First-principles data

PET-OMat-S (machine-learned potential) run on In3GaScN5 (R3m) (remark: without LO-TO splitting) finished: top optical phonon = 620 cm-1